ZnS (P63mc), cleavage fracture on (0001) planes, wurtzite structure, cut between atomic planes 2.34 Å apart, with Zn outermost on one side and S on the other by r2SCAN+rVV10 on r2SCAN geometries (remark: not checked against measurements) -> critical stress σc for rigid cleavage, estimated at the r²SCAN peak-stress opening 18.0 GPa
SiC (F-43m), cleavage fracture on (100) planes, cut between atomic planes 1.09 Å apart, with Si outermost on one side and C on the other by r2SCAN+rVV10 on r2SCAN geometries (remark: not checked against measurements) -> critical stress σc for rigid cleavage, estimated at the r²SCAN peak-stress opening 90.9 GPa
PtSi (Pnma), cleavage on the (100) plane, MnP-type structure, axes b < a < c, cut between atomic planes 0.81 Å apart, with Si outermost on both sides by r2SCAN+rVV10 on r2SCAN geometries (remark: not checked against measurements; in r2SCAN the structure is unstable, or nearly so, even before it's strained; another cut of this plane is weaker) -> critical stress σc for rigid cleavage, estimated at the r²SCAN peak-stress opening 28.7 GPa
TaKO3 (Pm-3m), cleavage fracture on (100) planes, cubic perovskite structure, cut between atomic planes 2.00 Å apart, with K and O outermost on one side and Ta and O on the other by DFT (r2SCAN) (remark: not checked against measurements) -> maximum traction under rigid separation 28.4 GPa, separation δ at maximum traction 0.45 angstrom
CdSe (F-43m), cleavage on the (111) plane, cut between atomic planes 2.65 Å apart, with Cd outermost on one side and Se on the other by PBEsol on rescaled r2SCAN geometries (remark: not checked against measurements) -> critical stress σc for rigid cleavage, estimated at the r²SCAN peak-stress opening 10.2 GPa